Compound, Symmetry, Method, net magnetization [μ_B/atom]
K2MnIrO6 (potassium manganese iridium oxide), Fm-3m, PBE, 0.08
TlAgCdSe2 (thallium silver cadmium selenide), Pmc21, r2SCAN+rVV10, 0.00